crystal; space group; case; method; remark; result
beta-silicon nitride; -; Sr-on-Si substitution; HSE06; this charge state isn't settled; "minimum Sr–N interatomic distance in charge state +4 2.40 Å; distance of the Sr atom from the lattice site, charge +4 2.57 Å; minimum Sr–N interatomic distance in charge state +3 2.39 Å; distance of the Sr atom from the lattice site, charge +3 2.49 Å; minimum Sr–N interatomic distance in charge state -1 2.33 Å; distance of the Sr atom from the lattice site, charge -1 2.25 Å"
h-BN; P63/mmc; Sr on B's site; DD-RSH-CAM; -; "minimum Sr–N interatomic distance in charge state +1 2.39 Å; distance of the Sr atom from the lattice site, charge +1 1.39 Å; minimum Sr–N interatomic distance in charge state 0 2.27 Å; distance of the Sr atom from the lattice site, charge 0 1.22 Å; minimum Sr–N interatomic distance in charge state -1 2.25 Å; distance of the Sr atom from the lattice site, charge -1 1.15 Å"